compound & symmetry & functional & result \\
\hline
cubic CaAuBi & - & PET-MAD-S 1.6 (machine-learned potential) & ΔHf -0.81 eV per atom \\
Tl2Cd2CuO6 & I4/mmm & SevenNet-l3i5 (machine-learned potential) & lowest optical-branch frequency at the BZ center (negative for an imaginary mode) -133.0 1/cm \\